r2SCAN+D3(BJ) gives β-copper tetraiodomercurate in I$\bar{4}$2m, No. 121 a conduction-band effective mass of 0.25 m0. LDA gives ordered Mg$_{0.2}$Zn$_{0.8}$O in Cm, No. 8 ((100) plane strained biaxially by -1.2%) (remark: doubtful: the differences between the cells may be largely numerical noise or rounding) a conduction-band effective mass of 0.19 m0. PBE predicts that CuNa$_3$I$_4$ in R$\bar{3}$m, No. 166 has a conduction-band effective mass of 0.26 m0. PBE gives Ta2O5 in Pmmn (-1.5% biaxial strain in the (100) plane) a conduction-band effective mass of 0.41 m0. In experiments on unstrained Cu2O (Pn-3m), the electron mass is 0.98 m_e. r2SCAN predicts that red copper oxide in Pn$\bar{3}$m, No. 224 (biaxially strained by +2.4% in the (110) plane, cell otherwise fixed) has a conduction-band effective mass of 0.91 m0. PBE predicts that LiScF$_4$ in R$\bar{3}$m, No. 166 (remark: doubtful) has a conduction-band effective mass of 8.77 m0. PBEsol predicts that Cu2GaAlO4 in P-3m1 has a conduction-band effective mass of 0.52 m0. PBE predicts that ordered Zr$_{0.5}$Hf$_{0.5}$O$_2$ in P$\bar{4}$m2, No. 115 (external pressure of 9 GPa) has a conduction-band effective mass of 0.83 m0. PBE gives ordered Sn$_{0.25}$Si$_{0.75}$O$_2$ in C2, No. 5 a conduction-band effective mass of 0.77 m0. PBE gives Ti$_2$ScKO$_6$ in I$\bar{4}$2m, No. 121 a conduction-band effective mass of 1.27 m0. PBEsol+D3(BJ) gives β-SbO2 in C2/c (+0.8% uniaxial strain along [001]) a conduction-band effective mass of 0.77 m0. PBE gives TaLi$_2$SbO$_6$ in R3, No. 146 a conduction-band effective mass of 0.68 m0.